Computed values

GGA-PBEsol run on Pt in #225, atomic H adsorbate on the (111)-oriented surface, H in a mid-terrace fcc site on unreconstructed vicinal (332), coordinated to 3 terrace Pt, close-packed B-type steps (triangular microfacet), terrace width 12.8 Å, one H per 8.3 Å of step (remark: not checked against measurements) finished: E − E(most stable terrace site) = 0.00 eV
ωB97M-V/SMD//B3LYP-D4 run on aqueous oxidation of the Si-H bond of Si(OSiH3)(SiH3)2-H (a cluster model of silicon's native oxide) by HO2⁻, explicit solvation by 3 extra waters, 1 molar etchant, oxidation in more than one elementary step (remark: this method missed its lab check; probably too high, as this functional overestimates saddles with a long O-O bond) finished: gas-phase electronic energy term in the Gibbs free energy barrier ΔG‡ at 25 °C = 44.7 kJ/mol, solvation part of ΔG_act (continuum model, T = 25 °C) = 18.9 kJ/mol, ZPE correction to the activation free energy at 25 °C = -5.5 kJ/mol, ΔH_therm contribution to ΔG‡(25 °C) = -2.7 kJ/mol, contribution of the entropy of activation to ΔG‡ at 25 °C (−TΔS‡) = 6.1 kJ/mol
PBEsol ΔSCF on r2SCAN geometries run on α-quartz SiO₂, boron–germanium complex (B_{Si}–Ge_{Si}), charge -1, atom: O with 1 B at 1.49 Å and 1 Ge at 1.71 Å, 1.5 Å from the defect (remark: such values missed their lab check) finished: ΔEB(O 1s) relative to the perfect crystal = -2.05 eV
CCSD(T)//PBE0-D3(BJ) run on gas-phase reaction AlEt2Cl + H2O → AlEt2(OH) + HCl (remark: not checked against measurements) finished: ΔH_rxn at 298 K = 29.4 kJ/mol